Calculated properties

At the DFT-r2SCAN level, InO7ScSi2 (Imma) shows a formation energy of -2.91 eV/atom.
At the r2SCAN+D3(BJ) level, KRbSe5 (Cm) shows a formation energy of -0.71 eV/atom.
According to optB86b-vdW, Cd2S3Sn4Te3 (Amm2) (remark: doubtful: it includes the strain energy of another functional's geometry) has a formation energy of -0.39 eV/atom.
At the DFT-PBEsol level, MoIr4Rh2Ga (P4/mmm) shows a formation energy of -0.30 eV/atom.
According to DFT-r2SCAN, Mn4TiV5 (P4/mmm) has a formation energy of -0.11 eV/atom.
Experiment gives CaF2 (Fm-3m) a formation enthalpy of -1215 kJ/mol, or -4.198 eV/atom (fluorite, 298 K). At the SG4 level, fluorite calcium difluoride (remark: doubtful: it includes the strain energy of another functional's geometry) shows a formation energy of -3.85 eV/atom.
In experiments on CoSb2 (P21/c), the formation enthalpy is -54 kJ/mol (298 K). At the optPBE-vdW level, monoclinic cobalt diantimonide (remark: doubtful: it includes the strain energy of another functional's geometry) shows a formation energy of -0.13 eV/atom.
According to DFT-r2SCAN, Ag2AlY (Fm-3m) has a formation energy of -0.35 eV/atom.
At the DFT-r2SCAN level, GeIr3Ni3Si5 (Pmm2) shows a formation energy of -0.40 eV/atom.
According to PET-OMat-S (machine-learned potential), Ag3Al5 (P4/mmm) has a formation energy of -0.02 eV/atom.
At the DFT (LDA) level, In2BiSb3 (P-6m2) shows a formation energy of 0.10 eV/atom.
At the PET-OMAD-S (machine-learned potential) level, Lu2Rh5B4 (Fmmm) shows a formation energy of -0.67 eV/atom.
At the rVV10 level, Pb4SSe3 (Pmm2) shows a formation energy of -0.60 eV/atom.
At the DFT-PBEsol level, Pb4S5Sn (R-3m) shows a formation energy of -0.53 eV/atom.
At the PET-MAD-S 1.6 (machine-learned potential) level, HgMg2Te5Zn2 (Imm2) shows a formation energy of -0.71 eV/atom.
At the WC level, Ca3PdGa3Ge2 (P-62m) (remark: doubtful: it includes the strain energy of another functional's geometry) shows a formation energy of -0.67 eV/atom.
At the DFT-HSE06 level, Br2Cl4Rb2Sn (I4/mmm) shows a formation energy of -1.51 eV/atom.
At the optB88-vdW level, Pb3CdSSe3 (Imm2) (remark: doubtful: it includes the strain energy of another functional's geometry) shows a formation energy of -0.59 eV/atom.
According to DFT-r2SCAN, AlCu7Pd2Sn2 (Imm2) (remark: doubtful: it includes the strain energy of another functional's geometry) has a formation energy of -0.17 eV/atom.
At the DFT-HSE06 level, Ba3Pd2Zn4 (C2/m) (remark: doubtful: it includes the strain energy of another functional's geometry) shows a formation energy of -0.43 eV/atom.
At the DFT-PBEsol level, Ti5Zn2Al (I4/mmm) shows a formation energy of -0.25 eV/atom.
According to DFT-PBEsol, CoCsF3 (P63/mmc) has a formation energy of -2.14 eV/atom.
According to DFT-PBEsol, Al3CrLa2 (P63/mmc) has a formation energy of -0.26 eV/atom.
When In2S3 (I41/amd) is measured, the formation enthalpy is -355.8 kJ/mol, or -0.7375 eV/atom (298 K). According to PBEsol+D3(BJ), In2S3 (Imm2) (remark: doubtful: it includes the strain energy of another functional's geometry) has a formation energy of -0.58 eV/atom.
At the DFT (LDA) level, Ba3ZrRu2O9 (P63/mmc) (remark: doubtful: it includes the strain energy of another functional's geometry) shows a formation energy of -2.74 eV/atom.
According to PET-OMat-S (machine-learned potential), Gd3Pd3CdSn2 (Amm2) has a formation energy of -0.84 eV/atom.
At the r2SCAN+D3(BJ) level, TaPtSe3Te (Cm) shows a formation energy of -0.52 eV/atom.
At the DFT-r2SCAN level, K2LiNa3Ni2O4 (C222) shows a formation energy of -1.25 eV/atom.
According to DFT-PBEsol, WSb2S (C2/m) has a formation energy of -0.29 eV/atom.
As measured, NiSi (Pnma) has a formation enthalpy of -20.5 kcal/mol, or -0.444 eV/atom (298 K, listed as formation energy). According to PET-OMat-S (machine-learned potential), NiSi (P4/mmm) has a formation energy of -0.29 eV/atom.
According to DFT-PBEsol, Al9Ir3Mo4Pt3W5 (P1) has a formation energy of -0.18 eV/atom.
At the BEEF-vdW level, Sr4CaCdN2Bi2 (P4/mmm) shows a formation energy of -0.77 eV/atom.